Calculated properties

With transition-state theory on r2SCAN+rVV10, we obtain for the reaction O-H* + TaCl5 → O-TaCl4* + HCl at a full inhibitor layer of (dimethylamino)trimethylsilane (bound by SiMe3(NMe2) + H* → SiC3H9* + C2H7N; 2.8 per nm²) on a-SiO2 with a surface OH coverage of 4.1 per nm² (1.45 nm² cell, gas at 10 Pa) (remark: not checked against measurements; one patch of a glass that a learned potential made; the slab has a lower form; with estimated vibrations) a log10 of the prefactor of the reaction from the adsorbed state in s⁻¹ (400 °C) of 14.4 and a log10 of the rate constant of the reaction from the adsorbed state in s⁻¹ (400 °C) of -0.9.
Calculations on the reaction TiCl4 → TiCl3* + Cl* at a full inhibitor layer of acetic acid (bound by AcOH → C2H3O2* + ½ H2; 7.6 per nm²) on bare Ru(0001) (1.57 nm² cell, gas at 10 Pa) with transition-state theory on r2SCAN+rVV10 (remark: not checked against measurements; the adsorbed precursor is ionized, so this holds only at about one per cell; the inhibitors move aside, over an unknown barrier; with estimated vibrations) yield a log10 of the prefactor of the reaction from the adsorbed state in s⁻¹ (250 °C) of 11.7 and a log10 of the rate constant of the reaction from the adsorbed state in s⁻¹ (250 °C) of -9.1.
With transition-state theory on r2SCAN+rVV10, we obtain for the reaction SiH3(NiPr2) → SiH2(NiPr2)* + H* (SiH3(NiPr2) = (diisopropylamino)silane) at a full inhibitor layer of aniline (bound by aniline → C6H6N* + ½ H2; 2.0 per nm²) on clean W(110) (1.48 nm² cell, gas at 10 Pa) (remark: not checked against measurements; with estimated vibrations) a log10 of the prefactor of the reaction from the adsorbed state in s⁻¹ (250 °C) of 13.1 and a log10 of the rate constant of the reaction from the adsorbed state in s⁻¹ (250 °C) of 12.7.
With transition-state theory on r2SCAN+rVV10, we obtain for the reaction [C5H4N]* + Ru(tmm)(CO)3 → [C5H4N]Ru(tmm)(CO)2* + CO (Ru(tmm)(CO)3 = tricarbonyl(trimethylenemethane)ruthenium) at a full inhibitor layer of pyridine (bound by pyridine → C5H4N* + ½ H2; 4.5 per nm²), less one molecule per cell, on bare (100) face of TiN (1.78 nm² cell, gas at 10 Pa) (remark: not checked against measurements; from a constrained structure, not a true saddle; with estimated vibrations) a log10 of the prefactor of the reaction from the adsorbed state in s⁻¹ (250 °C) of 11.3 and a log10 of the rate constant of the reaction from the adsorbed state in s⁻¹ (250 °C) of -33.5.
Calculations on the reaction O-H* + MoCl5 → O-MoCl4* + HCl at a full inhibitor layer of phenol (bound by phenol + OH* → C6H5O* + H2O; 3.6 per nm²) on amorphous Al2O3 with 7.2 OH per nm² (1.11 nm² cell, gas at 10 Pa) with transition-state theory on r2SCAN+rVV10 (remark: not checked against measurements; from a constrained structure, not a true saddle; one patch of a glass that a learned potential made; the slab has a lower form; with estimated vibrations) yield a log10 of the prefactor of the reaction from the adsorbed state in s⁻¹ (400 °C) of 10.3 and a log10 of the rate constant of the reaction from the adsorbed state in s⁻¹ (400 °C) of -6.0.